Ti2CaO5 (Cmcm)
functional: DFT (LDA)
formation energy: -3.4 eV per atom

TiZrCa2O6 (P4mm)
functional: DFT (PBEsol)
formation energy: -3.2 eV per atom

MgZn2O3 (Imm2)
functional: SevenNet-l3i5 (machine-learned potential)
volume: 12 Å³ per atom

wurtzite CdSe
functional: GW (G0W0@LDA)
calculated smallest direct gap: 1.045 eV
lab value: band gap = 1.8 eV (0 K)